formula, symmetry, system, functional, remark, result
bare C54-TiSi2(001), -, "Ge atom (bonded to 2 Si of the surface) of reacted GeCl4 (split into Ge (on Si) and 4 × Cl (on Ti)), coverage 0.64 per nm²", r²SCAN ΔSCF on r²SCAN+rVV10 geometries, "not checked against measurements; the thin slab distorts; the surface is metastable, as it has a lower form; a 3p hole stands in for the 3d one; other products may be lower", "Ge 3d5/2 BE shift from Ge with 4 bonded Cl neighbors in GeCl4 vapor (WF of the adsorbate-free surface added) -6.68 eV; germanium 3d5/2 chemical shift (initial-state part, relative to germanium bonded to 4 Cl in GeCl4 vapour, after adding the work function of the surface without adsorbates) -3.68 eV; final-state (FS) term of the Ge 3d5/2 CLS (ref. Ge bound to 4 Cl in GeCl4 gas, adsorbate-free surface WF added) -3.00 eV"
amorphous In-Ga-O with In:Ga = 1:2, -, "O atom (neighbours Ga at 1.91 Å (which has 4 O), Ga at 1.95 Å (4 O), In at 2.15 Å (5 O); 1.7 Å from the defect) at an O vacancy (charge +2; the missing O was bonded to 1 In and 2 Ga; nearest metals Ga at 1.8 Å, In at 2.1 Å, Ga at 2.6 Å, Ga at 3.2 Å and In at 3.3 Å), 1 eV broadening, energy scale calibrated to ZnO's measured peak", r²SCAN with a full core hole, not checked against measurements; a learned potential made the glass; includes a lasting rearrangement of the glass, "X-ray absorption cross-section σ at O K-edge peak 1 of 3 1.30 Mb; O K-edge XAS intensity at the top of peak 2 of 3 (as a cross section) 0.83 Mb; σ_peak (O K-edge XAS, peak 3 of 3) 0.46 Mb"
perovskite SrTiO3 with 1 Ca for Sr and 1 Hf for Ti in 8 formula units, -, "one quasi-random cell, stress-free, space group P1, pseudocubic axes a ≤ b ≤ c", PBEsol on r²SCAN+rVV10 geometries, this method missed its lab check, ε∞ along a 5.82; clamped-ion permittivity along the b axis 5.87; c-axis electronic dielectric constant 5.76
amorphous In-Zn-O with In:Zn = 2:1, -, hydroxyl's O at an O vacancy holding two H (charge +2), HSE06 on r²SCAN geometries, such values missed their lab check; a learned potential made the glass; some sites include a lasting rearrangement of the glass, "average magnitude of C_Q = e²qQ/h for ¹⁷O across 8 sites 5.48 MHz; minimum magnitude of the ¹⁷O quadrupolar coupling constant C_Q over 8 sites 3.31 MHz; unsigned ¹⁷O QCC (C_Q), max. over 8 sites 6.32 MHz; 1σ spread in the magnitude of C_Q(¹⁷O) across 8 sites 1.12 MHz"
SnF4(001), -, "ligand transfer F* + SiCl3(CH3) → Cl* + SiFCl2(CH3), which hands Cl to a top Sn atom (originally bonded to 6 F), 1.65 nm² cell", transition-state theory on RPBE//r²SCAN+rVV10, r2SCAN+rVV10 missed its lab check on barriers, log10 of the reaction rate per free site (s⁻¹) from the gas at 1 Torr and 150 °C -19.5; log10 of the reaction rate per free site (s⁻¹) from the gas at 1 Torr and 250 °C -15.8; log10 of the reaction rate per free site (s⁻¹) from the gas at 1 Torr and 350 °C -13.2
Ga7AlAs8, F-43m, "Ba on Al's site, an ordered alloy, in the growth that favours it most, with chemical potentials relative to the elements of -2.64 eV for Ba and -1.1 eV for Al", r²SCAN with HSE06 band edges, not converged with the cell's size; not checked against measurements, defect formation energy of the +1 charge state for EF at the valence band edge 3.33 eV; defect formation energy of the -1 charge state for EF at the valence band edge 4.39 eV
2H-MoS2 (space group P63/mmc) with Sb replacing 1% of the S atoms (3.7×10²⁰ cm⁻³), -, "bulk layered crystal, periodic array of neutral dopants, at the undoped r2SCAN+rVV10 lattice, no spin-orbit coupling", r²SCAN on r²SCAN+rVV10 geometries, not checked against measurements, "EC,K − E_CBM (undoped host) 0.064 eV; doping-induced change in the K conduction-valley energy relative to the CBM 0.017 eV"
the aqueous reaction H2O + ZrF3(OSi(OH)3) → Si(OH)4 + ZrF3(OH), -, "undissociated molecules at 1 mol/L in pure water, no explicit solvent", DLPNO-CCSD(T)/CBS//B3LYP-D4 plus ωB97M-V/SMD solvation, checked against only a few measurements, Gibbs free energy of reaction at 25 °C 6.6 kJ/mol